{"compound": "YCoSn", "space_group": "Pnma", "system": "(101) surface", "method": "RPBE", "N adsorption energy (RPBE) [eV]": -0.82}
{"compound": "Co3Al4", "space_group": "R-3m", "system": "(0001) surface", "method": "RPBE", "N adsorption energy (RPBE) [eV]": 0.01}
{"compound": "Y3RhGa3", "space_group": "Cmcm", "method": "RPBE", "remark": "−1.22 eV and −2.13 eV on other faces", "N adsorption energy (RPBE) [eV]": -1.42}
{"compound": "YScZn", "space_group": "Pnma", "system": "(010) surface", "method": "RPBE", "N adsorption energy (RPBE) [eV]": -2.77}
{"compound": "Co2NbGa", "space_group": "P4/mmm", "system": "(111) surface, slab: large", "method": "RPBE", "N adsorption energy (RPBE) [eV]": -0.77}
{"compound": "Ti6Ge5", "space_group": "Ibam", "system": "(001) surface", "method": "RPBE", "N adsorption energy (RPBE) [eV]": -1.27}
{"compound": "Sc12ZrAl3", "space_group": "P4/mmm", "system": "(001) surface", "method": "RPBE", "N adsorption energy (RPBE) [eV]": -3.30}
{"compound": "Ba3O2Br", "space_group": "P-3m1", "system": "(01-12) surface", "method": "RPBE", "N adsorption energy (RPBE) [eV]": -0.59}
{"compound": "Sc4SbS3", "space_group": "R-3m", "system": "(01-18) surface", "method": "RPBE", "N adsorption energy (RPBE) [eV]": 0.19}
{"compound": "Sr6Cd5", "space_group": "I4/mmm", "system": "(001) surface", "method": "RPBE", "N adsorption energy (RPBE) [eV]": 0.38}
{"compound": "Th5GeSe4", "space_group": "I4/m", "method": "RPBE", "N adsorption energy (RPBE) [eV]": -1.11}
{"compound": "Cs3Hg4", "space_group": "C2/m", "system": "(001) surface", "method": "RPBE", "remark": "relaxed again to a c axis 22% longer than its try's", "N adsorption energy (RPBE) [eV]": 2.48}
{"compound": "BaCu2Ga3", "space_group": "Cmcm", "system": "(110) surface", "method": "RPBE", "N adsorption energy (RPBE) [eV]": 0.22}
{"compound": "Co4InGe6", "space_group": "I-42m", "system": "(001) surface", "method": "RPBE", "N adsorption energy (RPBE) [eV]": 0.85}
{"compound": "LaRh2Zn4", "space_group": "P42/mnm", "system": "(100) surface", "method": "RPBE", "N adsorption energy (RPBE) [eV]": 0.59}
{"compound": "CrB-type YbSi", "system": "(010) surface", "method": "RPBE", "N adsorption energy (RPBE) [eV]": -0.62}
{"compound": "Sc2In2S", "space_group": "R-3m", "system": "(10-14) surface", "method": "RPBE", "N adsorption energy (RPBE) [eV]": -0.93}
{"compound": "Hf3Mn2Ga6", "space_group": "Pmmn", "system": "(011) surface", "method": "RPBE", "N adsorption energy (RPBE) [eV]": -1.21}
{"compound": "Th2Mn12P7", "space_group": "P-6", "system": "(10-10) surface", "method": "RPBE", "N adsorption energy (RPBE) [eV]": -1.71}
{"compound": "La2Rh2Au", "space_group": "P4/mbm", "system": "(201) surface", "method": "RPBE", "N adsorption energy (RPBE) [eV]": 0.14}
{"compound": "Nb4CoGe", "space_group": "P4/mcc", "method": "RPBE", "remark": "−2.32 eV and −2.05 eV on other faces", "N adsorption energy (RPBE) [eV]": -2.48}
{"compound": "titanium diphosphide", "space_group": "Pnma", "system": "(210) surface", "method": "RPBE", "N adsorption energy (RPBE) [eV]": 0.40}
{"compound": "SrGaGe", "space_group": "P63/mmc", "system": "(10-14) surface", "method": "RPBE", "N adsorption energy (RPBE) [eV]": 0.42}
{"compound": "CdIn2GeAs4", "space_group": "I-42m", "system": "(102) surface", "method": "RPBE", "N adsorption energy (RPBE) [eV]": 1.99}